* La$_2$FeTe (R$\bar{3}$m): HSE06 energy of formation -0.7 eV per atom
* stibivanite-2M (Sb$_2$VO$_5$), ferromagnetic: HSE06 net moment 0.1 μB per atom
* ScHfTaO$_6$ (P$\bar{3}$1c): LDA (remark: doubtful: it includes the strain energy of another functional's geometry) energy of formation -3.6 eV per atom
* Pd5Zn3 (Cmmm): OFR2 density of states within about 0.2 eV of the Fermi level 0.351 states/eV per atom
* Sc$_5$HfCu$_4$ (P4/mmm): AM05 density of states within about 0.2 eV of the Fermi level 0.860 states/eV per atom
* Zr$_3$InN (Pm$\bar{3}$m), uniaxial [001] strain of -3%, laterally clamped: r²SCAN uniaxial stress, positive in tension -5.059 GPa
* La$_2$Y$_4$Li$_5$Cu (I4/mmm): r²SCAN calculated band gap 0.0 eV
* Mo3Sb (Pm-3n), +3% biaxial strain in the (001) plane: HSE06 density of states within about 0.2 eV of the Fermi level 0.416 states/eV per atom
* Mg$_2$Pb$_2$SnSe$_5$ (I4/mmm): MGGAC calculated smallest direct gap 0.597 eV
* CoAgRu6 (P2/m): SevenNet-l3i5 (machine-learned potential) (remark: without LO-TO splitting) top optical phonon 251 cm⁻¹
* Sr$_5$CaO$_6$ (C2/m): PBEsol hole mass (harmonic mean over directions) 0.808 m_e
* CoIr$_2$In$_3$ (P$\bar{3}$m1), same cell size and shape as CoNi$_2$In$_3$: HSE06 density of states within about 0.2 eV of the Fermi level 0.278 states/eV per atom, spin polarisation near the Fermi level 32.33 %, largest spin moment on one atom 1.709 μB
* Nb$_4$TiC$_5$ (R$\bar{3}$m): PET-OMat-S (machine-learned potential) energy of formation -0.6 eV per atom
* AlAsSiS (P3m1): r²SCAN+D3(BJ) energy of formation -0.6 eV per atom
* C$_4$H$_6$N$_4$O$_3$Se$_2$ (P$\bar{1}$), same cell size and shape as C$_4$H$_6$N$_4$O$_3$S$_2$: HSE06+D3(BJ) mean electron mass 2.15 electron masses
* Rb$_2$AgHoF$_6$ (I4/m): CAM-B3LYP largest spin moment on one atom 3.927 μB
* Pt$_5$PdCo$_6$ (Immm), +2.4% (001) biaxial strain: EAM (force field) volume 13 Å³ per atom
* Pd$_4$NiCuSn$_2$ (Pmmm): HISS lowest optical phonon at the zone centre (negative if imaginary) 80.26 cm⁻¹
* Cu2YMnSe4 (I-42m): PBEsol energy of formation -0.6 eV per atom
* Pt$_3$Cu$_2$ (R$\bar{3}$m): HSE06 bulk modulus 213 GPa
* ZrPd$_8$ (I4/mmm): PBEsol volume 15 Å³ per atom
* ScGa3Al3N7 (Cm): mBEEF (remark: doubtful: it includes the strain energy of another functional's geometry) energy of formation -1.2 eV per atom
* YGa3 (I4/mmm): SCAN (remark: doubtful: it includes the strain energy of another functional's geometry) energy of formation -0.5 eV per atom
* CaLaGa$_4$ (F$\bar{4}$3m): MACE-MPA-0 (machine-learned potential) lowest optical phonon at the zone centre (negative if imaginary) 75.70 cm⁻¹